First-principles data

CaYSi2Te6 (0001) surface (No. 146) by RPBE -> adsorption energy of H2O by RPBE -0.03 eV
Ba3O2Te (No. 71) by RPBE -> adsorption energy of H2O by RPBE -0.61 eV
IrPd12Pt12Cu7 (111) surface (No. 221), slab: large by RPBE -> adsorption energy of H2O by RPBE -0.27 eV, adsorption energy of NH3 by RPBE -1.05 eV, adsorption energy of H2O less that of NH3 by RPBE 0.79 eV
CaCu4Au3O12 (110) surface (No. 204), slab: large by RPBE -> adsorption energy of H2O by RPBE -0.50 eV
Y3Ge5Br (001) surface (No. 59) by RPBE (remark: relaxed again to a c axis 12% longer than its try's) -> adsorption energy of H2O by RPBE -0.07 eV
Ni3Pt7 (0001) surface (No. 166), slab: large by RPBE -> adsorption energy of H2O by RPBE -0.03 eV, adsorption energy of NH3 by RPBE -0.52 eV, adsorption energy of H2O less that of NH3 by RPBE 0.49 eV
Ni3Pt7B (Cmcm), (001) surface, slab: large by RPBE -> adsorption energy of H2O by RPBE -0.08 eV